Q: What does HSE06 give for Y/F co-substituted polar orthorhombic Hf₀.₅Zr₀.₅O₂, Y at 12.5% of the cation sublattice and F at 6.25% of the anion sublattice (zero stress, single Hf₁₄Zr₁₄Y₄O₆₀F₄ SQS, single domain, axis 1 ∥ long axis, axis 3 ∥ P (fluorite reference)) (remark: not checked against measurements)?
A: The elastic modulus C11 is 330 GPa, the elastic modulus C22 is 384 GPa, the elastic modulus C33 is 381 GPa, the elastic modulus C23 is 128 GPa, the elastic modulus C13 is 96 GPa and the elastic modulus C12 is 129 GPa.

Q: What does r2SCAN+rVV10 give for Hf₀.₅Zr₀.₅O₂ (polar orthorhombic, No. 29) doped with Ba and Nb on 6.25% and 12.5% of the cation sites respectively (zero stress, single Hf₁₃Zr₁₃Nb₄Ba₂O₆₄ SQS, single domain, axis 1 ∥ long axis, axis 3 ∥ P (fluorite reference)) (remark: not checked against measurements)?
A: The elastic modulus C11 is 317 GPa, the elastic modulus C22 is 338 GPa, the elastic modulus C33 is 329 GPa, the elastic modulus C23 is 116 GPa, the elastic modulus C13 is 94 GPa and the elastic modulus C12 is 124 GPa.

Task: estimate the HSE06 result for Hf₀.₅Zr₀.₅O₂ (polar orthorhombic, No. 29) doped with Sc and Mo on 12.5% and 6.25% of the cation sites respectively (zero stress, single Hf₁₃Zr₁₃Sc₄Mo₂O₆₄ SQS, single domain, axis 1 ∥ long axis, axis 3 ∥ P (fluorite reference)) (remark: not checked against measurements).
Answer: elastic modulus C11 247 GPa, elastic modulus C22 358 GPa, elastic modulus C33 363 GPa, elastic modulus C23 104 GPa, elastic modulus C13 51 GPa and elastic modulus C12 85 GPa